First-principles data

PBEsol run on BN (F-43m), at 16 GPa finished: unit-cell parameter a = 3.561 Å, mass per unit volume = 3.649 g/cm3, mean NN distance = 1.542 Å, smallest first-neighbour distance of boron = 1.542 Å, distance from boron to the furthest atom in its first coordination sphere = 1.542 Å, dilatation ΔV/V = -3.797 % [expt.: BN (cubic, F-43m) at ambient pressure: density = 3.49 g/cm³ (polycrystal, compact pressed at 2440 C, no residual graphitic BN, water immersion); BN (zincblende, F-43m) at ambient pressure: a = 3.615 Å (298 K)]